First-principles data

orthorhombic DyBiSe3 (space group Pnma, No. 62); DD-RSH-CAM (remark: 4f levels left out); calculated excess of the least direct gap over the band gap by DD-RSH-CAM 0.02 eV